Relaxed structures from a DFT study of interstitial H near the interface of ZrO2/SiO2 on Si(001)

They can include metastable forms and reference structures, such as a clean host or a free molecule. Learned potentials proposed many of the starting structures, and made any amorphous part.

A periodic cell (H5O130Si122Zr33, net moment 1 μB), relaxed in r2SCAN:
290
Lattice="10.8885 0 0 0 10.8885 0 1.0815 -0.3679 38.1182" pbc="T T T"
O 2.871 2.737 0.2
Si 4.052 3.861 0.286
O 8.333 8.12 0.254
Si 9.477 9.274 0.268
Si 1.605 1.736 0.425
Si 2.019 7.043 0.372
Si 4.123 9.389 0.421
Si 7.214 6.971 0.502
Si 7.531 1.801 0.562
Si 9.206 3.584 0.609
Si 2.847 0.054 1.626
Si 0.263 8.149 1.557
Si 8.502 0.028 1.73
Si 5.697 2.785 1.665
Si 3.047 5.466 1.736
Si 8.328 5.383 1.811
Si 5.65 8.2 1.76
Si 0.116 2.767 1.873
Si 4.293 1.38 2.982
Si 9.804 6.796 3.004
Si 1.549 9.533 3.008
Si 1.581 4.159 3.079
Si 4.358 6.808 3.139
Si 7.053 9.577 3.055
Si 9.799 1.298 3.209
Si 6.946 4.105 3.171
Si 5.649 0.031 4.401
Si 2.949 2.739 4.393
Si 2.929 8.193 4.407
Si 8.423 8.168 4.385
Si 8.367 2.709 4.464
Si 0.232 5.49 4.457
Si 5.662 5.469 4.55
Si 0.275 10.837 4.51
Si 1.625 1.373 5.801
Si 6.999 1.362 5.8
Si 4.27 4.082 5.816
Si 9.754 4.093 5.792
Si 1.586 6.844 5.797
Si 7.076 6.837 5.816
Si 4.305 9.546 5.777
Si 9.754 9.498 5.809
Si 8.381 -0.006 7.138
Si 2.97 0.019 7.181
Si 0.234 2.728 7.156
Si 5.655 2.731 7.161
Si 2.928 5.471 7.158
Si 8.41 5.45 7.185
Si 0.223 8.158 7.185
Si 5.681 8.191 7.16
Si 4.332 1.38 8.543
Si 9.735 1.36 8.496
Si 1.581 4.114 8.515
Si 7.018 4.083 8.518
Si 4.315 6.808 8.512
Si 1.589 9.528 8.516
Si 7.046 9.543 8.527
Si 9.761 6.807 8.556
Si 5.711 0.025 9.896
Si 11.075 -0.024 9.856
Si 8.364 2.706 9.881
Si 2.976 2.784 9.867
Si 5.668 5.445 9.893
Si 11.114 5.442 9.913
Si 2.969 8.18 9.882
Si 8.384 8.169 9.911
Si 1.583 1.375 11.095
Si 9.697 4.085 11.222
Si 1.605 6.819 11.239
Si 4.374 9.532 11.22
Si 7.042 1.359 11.314
Si 4.34 4.102 11.304
Si 7.009 6.808 11.26
Si 9.724 9.532 11.29
Si 2.988 0.084 12.438
Si 11.08 2.653 12.46
Si 8.352 5.446 12.632
Si 2.985 5.517 12.636
Si 11.129 8.167 12.61
Si 8.343 -0.046 12.723
Si 5.699 2.728 12.704
Si 5.697 8.181 12.669
Si 1.546 4.044 13.728
Si 1.694 9.597 13.769
Si 9.806 1.313 13.939
Si 4.298 1.308 13.969
Si 9.755 6.812 13.964
Si 7.027 4.105 14.096
Si 4.269 6.921 14.08
Si 7.016 9.483 14.187
Si 2.635 2.525 15.102
Si 10.965 5.179 15.113
Si 0.573 0.174 15.193
Si 8.759 2.932 15.25
Si 3.296 8.775 15.27
Si 5.117 10.405 15.291
Si 5.856 5.771 15.377
Si 8.266 7.853 15.499
O 1.575 1.39 15.609
O 9.876 4.065 15.679
O 7.09 6.762 15.763
H 0.886 5.804 16.179
O 3.046 3.354 16.424
O 8.265 2.121 16.57
O 11.208 10.234 16.572
H 5.405 -0.046 16.685
O 2.49 8.652 16.706
O 5.098 5.477 16.776
O 8.937 8.127 16.96
Si 1.293 9.367 17.577
O 6.475 3.541 17.671
Si 7.859 2.756 18.025
Si 2.588 3.398 17.99
O 10.057 5.94 17.954
O 1.071 4.012 18.089
Si 5.343 4.618 18.132
Si 9.796 7.518 18.223
O 11.237 8.252 18.246
O 9.209 3.549 18.478
O 2.647 1.904 18.565
O 3.854 4.19 18.645
Si 10.503 4.538 18.669
O 1.964 10.288 18.702
O 7.407 1.675 19.096
O 6.068 5.391 19.329
H 5.277 8.05 19.462
Si 2.053 0.781 19.558
O 9.007 7.739 19.626
O 11.441 1.288 19.924
O 6.621 10.261 20.08
O 10.718 4.796 20.23
Si 7.513 0.676 20.367
O 9.107 0.348 20.48
O 2.924 0.597 20.886
Si 6.385 5.123 20.892
Si 10.391 1.066 21.117
Zr 5.866 8.723 21.079
O 7.839 4.506 21.194
Si 9.159 8.02 21.233
O 5.273 4.095 21.503
O 6.3 6.595 21.564
O 10.34 8.983 21.585
O 3.311 5.791 21.743
O 7.097 1.346 21.764
O 10.064 2.454 21.949
Zr 9.744 4.504 21.895
O 7.768 8.55 21.95
O 9.327 6.625 22.103
O 4.154 8.297 22.113
O 2.838 3.164 22.216
O 1.557 7.699 22.211
Si 3.896 4.369 22.275
O 11.026 0.295 22.393
Si 3.019 7.19 22.49
O 5.071 10.577 22.674
Zr 3.224 1.004 22.82
O 11.325 4.855 23.213
Zr 11.544 9.229 23.177
Zr 7.552 6.676 23.36
O 2.507 9.992 23.42
Zr 6.503 0.908 23.607
O 4.872 2.102 23.75
O 1.621 1.804 23.846
O 3.847 4.612 23.926
O 6.472 5.034 23.929
Zr 10.438 1.546 24.043
O 8.867 4.892 23.99
O 8.426 2.035 24.115
Zr 1.859 3.814 24.228
O 3.311 7.182 24.154
O 5.883 7.615 24.177
Zr 4.457 9.228 24.167
Zr 10.423 6.028 24.827
O 11.451 7.836 24.758
O 10.617 10.605 24.833
O 8.713 7.466 24.858
O 6.294 10.133 24.893
Zr 7.538 3.639 25.126
Zr 5.028 5.949 25.095
O 3.761 0.35 25.2
O 10.976 3.117 25.339
O 1.369 5.479 25.587
O 6.581 1.672 25.66
Zr 4.537 2.249 25.871
O 2.701 3.054 26.017
O 5.61 4.04 26.069
Zr 2.137 7.322 26.109
O 3.715 8.771 26.105
O 6.698 6.283 26.472
O 8.589 9.769 26.627
O 3.759 6.033 26.655
O 9.752 5.997 26.71
Zr 6.791 -0.216 26.812
Zr 8.285 7.595 26.865
Zr 10.512 10.415 26.893
O 1.469 0.796 26.995
O 1.283 9.131 26.997
Zr 3.043 10.469 26.997
O 9.927 1.468 27.138
O 7.998 3.741 27.054
Zr 0.928 2.748 27.229
O 4.726 0.87 27.499
O 6.451 8.847 27.684
Zr 6.492 4.902 28.021
O 9.98 7.96 28.127
O 1.862 6.858 28.196
O 7.281 1.098 28.321
O 10.388 3.926 28.342
Zr 8.889 2.474 28.536
O 2.235 3.767 28.468
O 4.896 3.629 28.579
Zr 3.343 5.477 28.631
O 8.021 6.178 28.704
Zr 9.955 5.883 28.874
O 5.2 6.383 29.013
O 2.825 9.645 28.992
O 10.615 10.346 29.03
Zr 0.845 8.527 29.113
Zr 5.605 1.833 29.351
O 0.87 1.88 29.546
Zr 5.775 8.331 29.53
O 7.287 3.439 29.57
O 5.401 10.492 29.863
O 3.707 1.49 30.053
O 11.033 6.987 30.29
Zr 2.338 2.959 30.364
O 9.228 1.849 30.468
O 2.867 5.117 30.546
O 7.392 8.228 30.55
Zr 3.564 10.34 30.678
Zr 10.878 0.489 30.758
O 9.544 4.64 30.941
O 0.997 9.386 31.045
O 4.427 8.467 31.094
O 5.848 2.472 31.438
Zr 7.917 3.232 31.565
O 1.946 0.887 31.813
O 1.055 3.686 31.875
Si 7.701 8.424 32.12
Si 10.578 4.509 32.16
O 3.522 3.39 32.252
O 7.075 4.938 32.268
Zr 11.166 7.903 32.3
O 9.166 7.883 32.414
O 9.873 0.054 32.482
O 2.412 7.224 32.459
O 7.43 9.965 32.518
Zr 2.52 5.187 32.638
Si 4.836 2.595 32.701
O 11.219 5.838 32.807
O 7.826 1.718 32.864
O 3.194 9.85 32.916
O 6.515 7.593 32.953
Si 8.403 0.24 33.119
O 4.255 1.136 33.137
Si 2.744 0.491 33.186
O 4.74 5.941 33.181
Zr 4.082 7.977 33.152
O 9.783 3.607 33.297
Si 6.385 5.945 33.285
O 5.448 3.316 34.044
O 11.214 8.721 34.14
O 1.924 0.791 34.52
O 2.408 5.201 34.627
O 7.202 5.837 34.706
O 8.266 0.057 34.753
Si 9.995 3.447 34.934
O 3.414 7.619 35.04
O 11.515 2.894 35.312
O 8.811 2.511 35.491
O 9.647 4.912 35.524
O 9.264 7.471 35.466
Si 1.963 1.963 35.636
O 3.495 2.547 35.565
Si 5.121 2.798 35.557
Si 2.436 6.457 35.632
Si 10.764 8.139 35.556
Si 7.822 1.244 35.746
O 6.21 1.578 35.741
Si 8.494 6.061 35.663
O 11.826 6.994 35.98
O 5.448 3.807 36.815
O 10.803 9.234 36.805
O 1.874 1.267 37.113
O 2.874 5.874 37.105
O 7.864 6.004 37.174
O 8.159 0.771 37.258
H 5.854 9.591 37.331
H 10.8 3.661 37.419
O 4.122 7.882 38.087

A periodic cell (H5O130Si122Zr33, net moment 1 μB), relaxed in r2SCAN:
290
Lattice="10.8885 0 0 0 10.8885 0 1.0815 -0.3679 38.1182" pbc="T T T"
O 2.845 2.754 0.156
O 8.305 8.137 0.22
Si 4.029 3.873 0.291
Si 9.453 9.289 0.289
Si 1.586 1.751 0.424
Si 1.996 7.064 0.396
Si 4.093 9.406 0.444
Si 7.193 6.989 0.513
Si 7.506 1.815 0.581
Si 9.175 3.597 0.622
Si 2.815 0.074 1.637
Si 0.233 8.165 1.567
Si 8.473 0.041 1.741
Si 5.666 2.798 1.666
Si 3.023 5.479 1.739
Si 8.3 5.404 1.817
Si 5.623 8.211 1.766
Si 0.094 2.78 1.87
Si 4.26 1.402 3
Si 9.772 6.816 3.025
Si 1.517 9.553 3.025
Si 1.55 4.178 3.093
Si 7.02 9.594 3.074
Si 9.771 1.32 3.222
Si 6.915 4.124 3.178
Si 4.329 6.824 3.155
Si 5.614 0.05 4.414
Si 2.916 2.761 4.406
Si 2.898 8.212 4.416
Si 8.39 8.188 4.401
Si 0.243 -0.029 4.523
Si 8.333 2.732 4.471
Si 0.202 5.511 4.469
Si 5.634 5.486 4.56
Si 1.591 1.396 5.823
Si 6.961 1.391 5.818
Si 4.239 4.105 5.835
Si 9.716 4.118 5.811
Si 1.551 6.871 5.818
Si 7.041 6.858 5.839
Si 9.719 9.522 5.83
Si 4.267 9.568 5.799
Si 8.345 0.026 7.148
Si 2.932 0.042 7.204
Si 5.613 2.752 7.186
Si 11.084 2.753 7.169
Si 2.898 5.498 7.167
Si 8.375 5.477 7.207
Si 5.643 8.214 7.174
Si 11.076 8.186 7.207
Si 9.699 1.386 8.52
Si 1.55 4.142 8.524
Si 6.979 4.106 8.545
Si 4.271 6.839 8.536
Si 7.006 9.579 8.537
Si 4.284 1.405 8.583
Si 9.723 6.839 8.588
Si 1.547 9.558 8.554
Si 5.672 0.044 9.918
Si 11.034 0.013 9.892
Si 8.329 2.727 9.902
Si 2.91 2.808 9.901
Si 5.622 5.472 9.906
Si 11.094 5.469 9.92
Si 2.927 8.207 9.914
Si 8.346 8.227 9.923
Si 1.512 1.416 11.171
Si 9.694 4.101 11.227
Si 7.007 1.372 11.341
Si 4.282 4.134 11.322
Si 1.558 6.847 11.28
Si 6.961 6.862 11.251
Si 4.326 9.567 11.261
Si 9.678 9.582 11.34
Si 2.946 0.125 12.477
Si 8.363 5.517 12.548
Si 10.997 2.679 12.561
Si 11.081 8.21 12.643
Si 5.648 2.748 12.69
Si 2.93 5.534 12.673
Si 5.646 8.198 12.693
Si 8.303 0.001 12.798
Si 1.5 4.066 13.807
Si 1.632 9.65 13.815
Si 7.043 4.18 13.945
Si 4.258 1.356 14.014
Si 9.697 6.839 13.986
Si 9.689 1.385 14.119
Si 4.221 6.935 14.122
Si 6.962 9.491 14.226
Si 2.604 2.555 15.178
Si 10.91 5.23 15.153
Si 0.521 0.225 15.251
Si 8.611 3.108 15.343
Si 5.867 5.718 15.267
Si 3.241 8.8 15.291
Si 5.062 10.425 15.311
Si 8.185 7.835 15.529
O 1.555 1.41 15.697
O 9.803 4.16 15.786
O 6.983 6.766 15.893
H 0.816 5.881 16.218
O 3.023 3.355 16.521
O 5.237 4.969 16.559
O 11.168 10.276 16.642
H 5.345 -0.044 16.715
O 7.833 2.646 16.703
O 2.449 8.666 16.752
O 8.886 8.088 17.007
Si 1.276 9.418 17.615
Si 2.63 3.475 18.082
O 10.066 5.95 18.064
O 1.094 4.034 18.201
Si 5.274 4.941 18.173
H 6.188 6.908 18.24
Si 7.777 2.989 18.295
Si 9.787 7.535 18.255
O 11.199 8.323 18.325
O 6.585 4.067 18.596
O 2.782 2.019 18.749
O 9.279 3.513 18.678
O 3.822 4.421 18.7
O 5.484 6.476 18.74
O 2.014 10.354 18.706
Si 10.54 4.558 18.772
O 7.362 1.637 19.071
Si 2.156 0.81 19.619
O 8.955 7.729 19.664
O 0.654 1.307 19.996
O 6.738 10.055 20.001
Si 7.569 0.562 20.267
O 10.772 4.856 20.333
O 9.186 0.328 20.362
O 3.017 0.541 20.946
Si 10.429 1.034 21.106
Zr 5.993 8.673 21.242
Si 9.197 7.953 21.256
O 5.184 4.043 21.449
O 7.879 4.217 21.429
O 6.472 6.492 21.543
O 10.372 8.923 21.583
O 7.18 1.138 21.713
O 3.183 5.677 21.711
Si 6.5 4.893 21.827
O 4.15 8.123 21.891
O 10.111 2.4 21.976
Zr 9.831 4.453 21.968
O 9.328 6.569 22.136
O 7.857 8.527 22.101
O 2.744 3.071 22.21
Si 3.784 4.276 22.22
O 1.527 7.624 22.203
O 11.002 0.223 22.399
Si 2.995 7.113 22.414
O 5.491 10.126 22.579
Zr 3.175 1.022 22.905
Zr 0.686 9.177 23.172
O 11.338 4.793 23.314
O 2.582 9.881 23.317
O 5.041 1.89 23.522
O 6.482 4.965 23.535
Zr 7.698 6.804 23.537
Zr 6.66 0.748 23.581
O 1.556 1.719 23.89
O 3.882 4.502 23.877
Zr 10.437 1.465 24.067
O 8.438 1.998 24.071
O 8.847 4.965 24.126
O 3.36 7.13 24.079
O 5.893 7.572 24.105
Zr 4.44 9.156 24.143
Zr 1.888 3.7 24.34
O 11.552 7.775 24.766
O 10.618 10.518 24.837
Zr 10.513 5.982 24.919
O 8.879 7.587 24.917
O 3.731 0.294 25.049
Zr 5.026 5.872 25.009
O 6.222 10.066 24.97
Zr 7.574 3.569 25.11
O 10.962 3.065 25.387
O 6.61 1.605 25.611
Zr 4.517 2.193 25.638
O 1.449 5.431 25.664
O 5.657 4.007 25.867
O 2.7 3.001 26.119
Zr 2.201 7.306 26.129
O 3.746 8.754 26.088
O 6.842 6.177 26.215
O 3.881 6.022 26.601
O 8.569 9.793 26.658
Zr 6.721 -0.236 26.849
O 9.813 5.99 26.771
Zr 8.32 7.636 26.916
Zr 10.508 10.373 26.92
O 1.453 0.755 26.96
O 8.015 3.696 27.01
O 1.299 9.094 26.994
Zr 3.045 10.475 26.967
O 9.923 1.427 27.158
Zr 0.931 2.71 27.294
O 4.723 0.825 27.401
O 6.495 8.748 27.66
Zr 6.527 4.909 27.926
O 9.989 7.983 28.135
O 1.984 6.879 28.2
O 7.262 1.111 28.317
O 10.37 3.914 28.367
Zr 8.889 2.444 28.545
O 4.927 3.665 28.459
O 2.216 3.786 28.511
Zr 3.399 5.441 28.639
O 7.997 6.209 28.637
Zr 9.943 5.859 28.91
O 5.262 6.361 28.946
O 2.814 9.691 28.97
O 10.638 10.33 29.037
Zr 0.885 8.514 29.121
Zr 5.593 1.886 29.283
O 0.884 1.863 29.512
O 7.291 3.476 29.52
Zr 5.799 8.302 29.527
O 5.42 10.47 29.775
O 3.727 1.507 30.001
O 11.074 6.955 30.259
Zr 2.337 2.95 30.383
O 9.242 1.865 30.46
O 2.98 5.098 30.546
O 7.413 8.21 30.545
Zr 3.614 10.346 30.648
Zr 10.894 0.478 30.763
O 9.528 4.682 30.926
O 0.992 9.377 31.045
O 4.431 8.459 31.051
O 5.824 2.527 31.383
Zr 7.899 3.251 31.552
O 1.959 0.901 31.776
O 1.04 3.726 31.828
Si 7.71 8.419 32.119
Si 10.561 4.535 32.15
O 3.487 3.363 32.277
O 7.072 4.952 32.253
Zr 11.177 7.914 32.335
O 2.42 7.223 32.44
O 9.178 7.879 32.396
O 9.863 0.071 32.464
O 7.435 9.963 32.496
Si 4.839 2.6 32.684
Zr 2.524 5.191 32.652
O 7.794 1.715 32.807
O 11.216 5.85 32.809
O 6.515 7.597 32.943
O 3.196 9.85 32.869
Si 8.389 0.251 33.106
O 4.288 1.11 33.059
Si 2.763 0.496 33.156
O 4.74 5.945 33.171
Zr 4.082 7.979 33.158
O 9.769 3.615 33.265
Si 6.386 5.948 33.289
O 5.452 3.313 34.023
O 11.201 8.746 34.142
O 1.941 0.799 34.481
O 2.419 5.223 34.619
O 8.25 0.078 34.731
O 7.203 5.84 34.698
Si 9.989 3.454 34.918
O 3.408 7.631 35.016
O 11.513 2.893 35.262
O 8.794 2.52 35.443
O 9.257 7.481 35.441
O 3.491 2.554 35.513
O 9.646 4.924 35.491
Si 1.962 1.964 35.62
Si 5.118 2.81 35.555
Si 2.432 6.472 35.645
Si 10.748 8.159 35.571
Si 7.814 1.256 35.749
O 6.202 1.585 35.718
Si 8.492 6.069 35.672
O 11.817 7.004 35.941
O 5.435 3.818 36.804
O 10.795 9.243 36.81
O 1.869 1.274 37.087
O 2.864 5.902 37.107
O 8.163 0.795 37.25
O 7.862 6.01 37.17
H 10.746 3.65 37.412
H 5.825 9.611 37.352
O 4.091 7.904 38.081

A periodic cell (H5O130Si122Zr33, net moment 1 μB), relaxed in r2SCAN:
290
Lattice="10.8885 0 0 0 10.8885 0 1.0815 -0.3679 38.1182" pbc="T T T"
O 2.863 2.729 0.155
O 8.325 8.111 0.226
Si 4.039 3.857 0.301
Si 9.464 9.271 0.302
Si 1.598 1.735 0.427
Si 2.005 7.043 0.401
Si 4.107 9.38 0.443
Si 7.205 6.97 0.523
Si 7.516 1.799 0.585
Si 9.188 3.578 0.627
Si 2.829 0.05 1.632
Si 0.247 8.144 1.572
Si 8.482 0.021 1.743
Si 5.678 2.78 1.671
Si 3.033 5.458 1.744
Si 8.313 5.381 1.822
Si 5.637 8.191 1.771
Si 0.109 2.759 1.873
Si 4.276 1.375 2.997
Si 9.789 6.79 3.026
Si 1.536 9.529 3.025
Si 1.566 4.152 3.096
Si 7.037 9.57 3.076
Si 9.789 1.293 3.22
Si 6.931 4.099 3.183
Si 4.346 6.798 3.156
Si 5.631 0.024 4.411
Si 2.933 2.732 4.403
Si 2.916 8.185 4.413
Si 8.408 8.162 4.398
Si 8.353 2.702 4.467
Si 0.219 5.483 4.468
Si 0.261 10.832 4.521
Si 5.649 5.461 4.561
Si 1.612 1.365 5.819
Si 6.986 1.357 5.811
Si 4.256 4.073 5.832
Si 9.737 4.085 5.805
Si 1.573 6.84 5.812
Si 7.062 6.83 5.835
Si 4.288 9.537 5.794
Si 9.74 9.491 5.826
Si 8.366 -0.01 7.143
Si 2.954 0.01 7.192
Si 0.217 2.721 7.162
Si 5.641 2.722 7.17
Si 8.397 5.442 7.194
Si 2.914 5.464 7.163
Si 0.21 8.152 7.195
Si 5.664 8.184 7.168
Si 9.721 1.352 8.509
Si 1.566 4.107 8.523
Si 7.004 4.073 8.532
Si 4.296 6.801 8.524
Si 1.574 9.52 8.536
Si 7.032 9.539 8.535
Si 4.318 1.37 8.558
Si 9.748 6.799 8.571
Si 5.697 0.013 9.901
Si 11.059 -0.029 9.864
Si 8.353 2.696 9.885
Si 2.955 2.774 9.867
Si 5.649 5.436 9.892
Si 11.103 5.433 9.917
Si 2.954 8.169 9.892
Si 8.372 8.171 9.907
Si 1.565 1.372 11.113
Si 9.695 4.069 11.23
Si 6.993 6.807 11.25
Si 4.357 9.525 11.234
Si 7.033 1.345 11.322
Si 4.317 4.094 11.305
Si 1.587 6.809 11.257
Si 9.709 9.527 11.303
Si 2.97 0.074 12.436
Si 11.067 2.643 12.478
Si 2.965 5.498 12.642
Si 8.349 5.453 12.591
Si 11.11 8.164 12.617
Si 8.335 -0.051 12.735
Si 5.675 2.714 12.684
Si 5.685 8.169 12.66
Si 1.533 4.028 13.766
Si 1.673 9.598 13.786
Si 4.282 1.299 13.969
Si 9.789 1.31 13.976
Si 7.027 4.107 14.039
Si 9.73 6.798 13.966
Si 4.253 6.911 14.078
Si 7.002 9.466 14.19
Si 2.63 2.497 15.113
Si 10.931 5.17 15.116
Si 0.564 0.169 15.211
Si 8.725 2.961 15.222
Si 5.868 5.751 15.306
Si 3.282 8.761 15.258
Si 5.096 10.385 15.277
Si 8.236 7.829 15.488
O 1.571 1.378 15.672
O 9.838 4.071 15.735
O 7.049 6.75 15.848
H 0.823 5.806 16.202
O 3.078 3.291 16.475
O 8.129 2.202 16.55
O 11.204 10.225 16.61
H 5.373 -0.071 16.678
O 5.142 5.35 16.74
O 2.494 8.621 16.727
O 8.907 8.086 16.98
Si 1.291 9.336 17.576
Si 2.553 3.338 18.005
O 6.467 3.504 18.048
O 9.994 5.894 18.029
Si 7.873 2.663 18.072
O 1.049 3.961 18.105
Si 5.252 4.528 18.09
Si 9.785 7.496 18.221
O 11.229 8.215 18.261
O 9.219 3.445 18.549
O 2.65 1.877 18.645
O 3.805 4.186 18.696
Si 10.486 4.483 18.686
O 1.974 10.231 18.737
H 6.486 6.288 18.931
O 7.47 1.432 19.002
O 5.923 5.59 19.301
Si 2.053 0.717 19.594
O 8.966 7.733 19.635
O 11.434 1.211 19.956
O 6.62 10.057 20.068
Si 7.518 0.512 20.324
O 10.734 4.742 20.25
O 9.108 0.215 20.516
O 2.926 0.55 20.932
Si 6.418 5.153 20.97
Si 10.37 0.996 21.131
O 7.84 4.473 21.057
Si 9.199 8.003 21.235
O 5.246 4.145 21.41
O 6.403 6.659 21.502
Zr 5.93 8.856 21.478
O 10.413 8.929 21.556
O 7.056 1.204 21.697
O 3.243 5.741 21.72
O 4.076 8.195 21.721
O 10.03 2.404 21.926
Zr 9.766 4.459 21.9
O 9.313 6.583 22.073
O 7.885 8.59 22.087
O 2.866 3.116 22.206
Si 3.875 4.355 22.248
O 1.516 7.633 22.253
O 10.996 0.251 22.429
Si 3.013 7.189 22.407
O 5.228 10.374 22.664
Zr 3.219 1.006 22.857
O 11.32 4.803 23.206
Zr 0.672 9.201 23.192
Zr 7.631 6.718 23.418
O 2.565 9.925 23.381
Zr 6.6 0.878 23.631
O 4.945 2.02 23.681
O 1.611 1.777 23.821
O 6.474 5.071 23.834
O 3.87 4.598 23.894
O 8.87 4.905 24
O 5.887 7.709 23.992
Zr 10.438 1.522 24.069
O 8.418 2.022 24.065
O 3.383 7.242 24.072
Zr 1.875 3.792 24.244
Zr 4.406 9.273 24.319
O 11.479 7.826 24.783
Zr 10.453 6.009 24.854
O 8.776 7.504 24.866
O 10.64 10.594 24.856
Zr 5.036 5.978 25.03
O 6.26 10.162 24.971
Zr 7.509 3.647 25.101
O 3.734 0.332 25.163
O 10.987 3.107 25.333
O 1.41 5.472 25.564
O 6.605 1.698 25.654
Zr 4.536 2.225 25.832
O 2.695 3.05 26.018
O 5.604 4.068 25.994
Zr 2.144 7.318 26.148
O 3.731 8.752 26.191
O 6.717 6.322 26.362
O 3.786 6.039 26.606
O 8.593 9.793 26.638
O 9.799 6.022 26.72
Zr 6.772 -0.201 26.886
Zr 8.307 7.636 26.889
Zr 10.511 10.427 26.931
O 1.469 0.809 27.01
O 8.005 3.778 27.007
O 1.288 9.142 27.018
O 9.927 1.488 27.14
Zr 3.037 10.497 27.061
Zr 0.933 2.759 27.256
O 4.768 0.853 27.478
O 6.495 8.831 27.698
Zr 6.499 4.936 27.96
O 9.983 7.986 28.143
O 1.889 6.868 28.192
O 7.3 1.142 28.335
O 10.395 3.962 28.336
Zr 8.898 2.514 28.544
O 4.908 3.677 28.528
O 2.249 3.775 28.463
Zr 3.373 5.472 28.631
O 8.011 6.225 28.646
Zr 9.952 5.904 28.902
O 5.222 6.399 28.97
O 2.806 9.688 29.03
O 10.616 10.363 29.041
Zr 0.851 8.544 29.145
Zr 5.615 1.894 29.334
O 0.867 1.904 29.526
O 7.294 3.5 29.538
Zr 5.794 8.328 29.552
O 5.435 10.506 29.838
O 3.722 1.52 30.012
O 11.053 6.988 30.284
Zr 2.335 2.974 30.37
O 9.236 1.895 30.457
O 2.902 5.124 30.529
O 7.405 8.206 30.568
Zr 3.624 10.373 30.694
Zr 10.883 0.513 30.774
O 9.542 4.69 30.921
O 4.441 8.485 31.084
O 0.949 9.403 31.065
O 5.835 2.536 31.406
Zr 7.909 3.273 31.569
O 1.953 0.914 31.785
O 1.044 3.72 31.848
Si 7.704 8.433 32.14
Si 10.569 4.54 32.151
O 3.504 3.399 32.253
O 7.073 4.977 32.259
O 9.169 7.894 32.425
Zr 11.167 7.929 32.352
O 9.861 0.102 32.475
O 2.416 7.242 32.451
O 7.434 9.983 32.495
Si 4.835 2.622 32.694
Zr 2.519 5.207 32.653
O 7.794 1.735 32.82
O 11.219 5.858 32.809
O 3.189 9.868 32.89
O 6.51 7.617 32.971
Si 8.384 0.27 33.114
O 4.269 1.135 33.063
Si 2.747 0.514 33.17
O 4.737 5.961 33.174
Zr 4.076 7.992 33.182
O 9.763 3.628 33.266
Si 6.383 5.964 33.3
O 5.444 3.328 34.035
O 11.198 8.755 34.161
O 1.926 0.811 34.494
O 2.414 5.225 34.619
O 8.243 0.084 34.736
O 7.197 5.846 34.709
Si 9.984 3.461 34.922
O 3.401 7.63 35.034
O 11.508 2.904 35.269
O 8.79 2.526 35.446
O 3.486 2.563 35.519
O 9.644 4.93 35.493
O 9.252 7.486 35.453
Si 1.956 1.976 35.633
Si 5.113 2.816 35.565
Si 10.745 8.159 35.585
O 6.197 1.589 35.72
Si 8.488 6.073 35.681
Si 2.425 6.467 35.655
Si 7.81 1.262 35.755
O 11.81 6.998 35.948
O 5.437 3.819 36.815
O 10.8 9.239 36.826
O 1.869 1.276 37.094
O 2.857 5.885 37.111
O 7.862 6.001 37.179
O 8.163 0.793 37.251
H 10.755 3.634 37.417
H 5.841 9.581 37.35
O 4.108 7.875 38.082
